DFT results

Task: estimate the SevenNet-l3i5 (machine-learned potential) result for the Co-Ni-Cu compound CoNiCu (space group Imm2) ((100)-plane biaxial strain: +3%).
Answer: energy relative to the unstrained cell 25.15 meV/atom and mean in-plane stress, positive in tension 11.74 GPa

Q: What does MACE-MPA-0 (machine-learned potential) give for the Ca-Co-Ag compound Ca2CoAg (space group P4/mmm) ((001)-plane biaxial strain: -2%)?
A: The energy relative to the unstrained cell is 3.703 meV/atom and the mean in-plane stress, positive in tension is -1.331 GPa.

Q: What does PBE give for Mg2GeSiN4 (space group Pc) (ε_[001] = -0.75%, uniaxial)?
A: The energy relative to the unstrained cell is 0.469 meV/atom and the uniaxial stress, positive in tension is -1.648 GPa.

Q: What does PET-OMat-S+D3(BJ) (machine-learned potential) give for hafnium platinum silicide (HfPtSi) (space group Pnma) (biaxially strained by +1.5% in the (001) plane, cell otherwise fixed)?
A: The energy relative to the unstrained cell is 9.928 meV/atom and the mean in-plane stress, positive in tension is 6.477 GPa.